| compound | symmetry | theory | average volume per atom [Å^3/atom] |
|---|---|---|---|
| RuMg | P4/mmm, tetragonal | r2SCAN | 15.7 |
| TcNiCa₂O₆ | P2₁/c, monoclinic | r²SCAN+U | 11.3 |